Calculated properties

We ran DFT-PBEsol on VCr5Si2 in P-4m2 and found that its volume is 11.3 Å³/atom.
When AlBPN in I212121 is calculated with PET-OMat-S (machine-learned potential), the volume is 11.4 Å³/atom.